DFT results

compound  space group  functional  Bader partial charge averaged over Rb sites [e]  Bader partial charge averaged over Hg sites [e]  Bader partial charge averaged over F sites [e]
Hg2RbF8  P-1  r²SCAN  0.94  1.75  -0.55